DFT results

Al6Cr (Cmcm, No. 63), wavelength: 633, thickness: 10 / r²SCAN / b* color value (+ yellow, − blue): -2 / chroma: 2 / solar absorptance of a flat surface: 38 % / luminous transmittance in daylight (10 nm film): 10 % / spectral width of the hyperbolic region: 0.00 eV / variation of reflectance R with polarisation at 633 nm: 9 points
TiW (Cmmm), wavelength: 555, thickness: 200 / PBEsol / b* color value (+ yellow, − blue): 3 / chroma: 5 / solar absorptance of a flat surface: 35 % / luminous transmittance in daylight (200 nm film): 0.00 % / spectral width of the hyperbolic region: 0.00 eV / variation of reflectance R with polarisation at 555 nm: 5 points
Ti3Si (P42/n, No. 86), wavelength: 555, thickness: 10 / PBEsol / b* color value (+ yellow, − blue): 3 / chroma: 3 / solar absorptance of a flat surface: 43 % / luminous transmittance in daylight (10 nm film): 24.3 % / spectral width of the hyperbolic region: 0.00 eV / variation of reflectance R with polarisation at 555 nm: 1 points
Ca5GeSi2 (I4/mcm, No. 140), wavelength: 555, thickness: 200 / PBEsol / b* color value (+ yellow, − blue): 4 / chroma: 4 / solar absorptance of a flat surface: 52 % / luminous transmittance in daylight (200 nm film): 0.00 % / spectral width of the hyperbolic region: 0.00 eV / variation of reflectance R with polarisation at 555 nm: 0 points
Zn5Ag (P-62m, No. 189), wavelength: 1064, thickness: 10 / PBEsol / b* color value (+ yellow, − blue): -4 / chroma: 4 / solar absorptance of a flat surface: 24 % / luminous transmittance in daylight (10 nm film): 8 % / spectral width of the hyperbolic region: 0.00 eV / variation of reflectance R with polarisation at 1064 nm: 9 points
Ga3AuNd (I4mm, No. 107), wavelength: 300, thickness: 10 / PBEsol / b* color value (+ yellow, − blue): 4 / chroma: 4 / solar absorptance of a flat surface: 37 % / luminous transmittance in daylight (10 nm film): 16 % / spectral width of the hyperbolic region: 0.00 eV / variation of reflectance R with polarisation at 300 nm: 4 points
Pd5MgTe (P4/mmm, No. 123), wavelength: 633, thickness: 10 / PBEsol / b* color value (+ yellow, − blue): 5 / chroma: 4.9 / solar absorptance of a flat surface: 34 % / luminous transmittance in daylight (10 nm film): 22 % / spectral width of the hyperbolic region: 0.00 eV / variation of reflectance R with polarisation at 633 nm: 5 points
Zn4YCa (Imm2, No. 44), wavelength: 633, thickness: 10 / r²SCAN / b* color value (+ yellow, − blue): 11 / chroma: 12 / solar absorptance of a flat surface: 33 % / luminous transmittance in daylight (10 nm film): 37 % / spectral width of the hyperbolic region: 0.00 eV / variation of reflectance R with polarisation at 633 nm: 8 points
Re4PrSi2 (Cmmm, No. 65), wavelength: 633, thickness: 10 / PBEsol / b* color value (+ yellow, − blue): -6 / chroma: 6 / solar absorptance of a flat surface: 50 % / luminous transmittance in daylight (10 nm film): 29 % / spectral width of the hyperbolic region: 0.00 eV / variation of reflectance R with polarisation at 633 nm: 3 points
La3SrTe4 (Cmmm, No. 65), wavelength: 633, thickness: 10 / PBEsol / b* color value (+ yellow, − blue): -12 / chroma: 13 / solar absorptance of a flat surface: 61 % / luminous transmittance in daylight (10 nm film): 75 % / spectral width of the hyperbolic region: 0.00 eV / variation of reflectance R with polarisation at 633 nm: 1 points
Pd3Ge4 (R-3m, No. 166), wavelength: 633, thickness: 10 / PBEsol / b* color value (+ yellow, − blue): 0.0 / chroma: 0.0 / solar absorptance of a flat surface: 32 % / luminous transmittance in daylight (10 nm film): 23 % / spectral width of the hyperbolic region: 0.00 eV / variation of reflectance R with polarisation at 633 nm: 22 points
B19 IrW (Pmma, No. 51), wavelength: 555, thickness: 200 / PBEsol / b* color value (+ yellow, − blue): -4 / chroma: 4 / solar absorptance of a flat surface: 41 % / luminous transmittance in daylight (200 nm film): 0.00 % / spectral width of the hyperbolic region: 0.00 eV / variation of reflectance R with polarisation at 555 nm: 11 points
Hg13La3 (Amm2, No. 38), wavelength: 350, thickness: 10 / PBEsol / b* color value (+ yellow, − blue): 3 / chroma: 4 / solar absorptance of a flat surface: 31 % / luminous transmittance in daylight (10 nm film): 27 % / spectral width of the hyperbolic region: 0.00 eV / variation of reflectance R with polarisation at 350 nm: 17 points
La2Te (Pnma, No. 62), wavelength: 633, thickness: 10 / r2SCAN+rVV10 / b* color value (+ yellow, − blue): 29 / chroma: 29 / solar absorptance of a flat surface: 44 % / luminous transmittance in daylight (10 nm film): 44 % / spectral width of the hyperbolic region: 0.00 eV / variation of reflectance R with polarisation at 633 nm: 4 points
Bi3Y4Te (I4/mmm, No. 139), wavelength: 555, thickness: 200 / PBEsol / b* color value (+ yellow, − blue): 0.0 / chroma: 1 / solar absorptance of a flat surface: 58 % / luminous transmittance in daylight (200 nm film): 0.00 % / spectral width of the hyperbolic region: 0.00 eV / variation of reflectance R with polarisation at 555 nm: 1 points
BiScCa (P4/nmm, No. 129), wavelength: 633, thickness: 10 / r²SCAN / b* color value (+ yellow, − blue): -6 / chroma: 8 / solar absorptance of a flat surface: 63 % / luminous transmittance in daylight (10 nm film): 45 % / spectral width of the hyperbolic region: 0.03 eV / variation of reflectance R with polarisation at 633 nm: 10 points
Cr5SiB2 (I4/mcm, No. 140), wavelength: 350, thickness: 10 / PBEsol / b* color value (+ yellow, − blue): -1 / chroma: 2 / solar absorptance of a flat surface: 39 % / luminous transmittance in daylight (10 nm film): 22 % / spectral width of the hyperbolic region: 0.00 eV / variation of reflectance R with polarisation at 350 nm: 0 points
Cr5Se6S2 (C2/m, No. 12), wavelength: 633, thickness: 10 / r²SCAN / b* color value (+ yellow, − blue): -3 / chroma: 4 / solar absorptance of a flat surface: 65 % / luminous transmittance in daylight (10 nm film): 43 % / spectral width of the hyperbolic region: 0.00 eV / variation of reflectance R with polarisation at 633 nm: 5 points
Sn3Sr5 (P63/mcm, No. 193), wavelength: 633, thickness: 10 / r²SCAN / b* color value (+ yellow, − blue): 5 / chroma: 7 / solar absorptance of a flat surface: 58 % / luminous transmittance in daylight (10 nm film): 34 % / spectral width of the hyperbolic region: 0.00 eV / variation of reflectance R with polarisation at 633 nm: 4 points
InAu2Er (Fm-3m, No. 225), wavelength: 350, thickness: 10 / PBEsol / b* color value (+ yellow, − blue): 21 / chroma: 21 / solar absorptance of a flat surface: 28 % / luminous transmittance in daylight (10 nm film): 39 % / spectral width of the hyperbolic region: 0.00 eV / variation of reflectance R with polarisation at 350 nm: 0 points
ScBa2As2 (Ibam, No. 72), wavelength: 633, thickness: 10 / PBEsol / b* color value (+ yellow, − blue): -3 / chroma: 3 / solar absorptance of a flat surface: 69 % / luminous transmittance in daylight (10 nm film): 50 % / spectral width of the hyperbolic region: 0.00 eV / variation of reflectance R with polarisation at 633 nm: 3 points
PdHf2 (I4/mmm, No. 139), wavelength: 633, thickness: 10 / r²SCAN / b* color value (+ yellow, − blue): 4 / chroma: 5 / solar absorptance of a flat surface: 41 % / luminous transmittance in daylight (10 nm film): 20 % / spectral width of the hyperbolic region: 0.00 eV / variation of reflectance R with polarisation at 633 nm: 4 points
TlSr3Li (Cmcm, No. 63), wavelength: 555, thickness: 200 / PBEsol / b* color value (+ yellow, − blue): 0.0 / chroma: 2 / solar absorptance of a flat surface: 41 % / luminous transmittance in daylight (200 nm film): 0.00 % / spectral width of the hyperbolic region: 0.00 eV / variation of reflectance R with polarisation at 555 nm: 5 points
Nb3Cr3N (Fd-3m), wavelength: 633, thickness: 10 / PBEsol / b* color value (+ yellow, − blue): 3 / chroma: 3 / solar absorptance of a flat surface: 36 % / luminous transmittance in daylight (10 nm film): 12 % / spectral width of the hyperbolic region: 0.00 eV / variation of reflectance R with polarisation at 633 nm: 0 points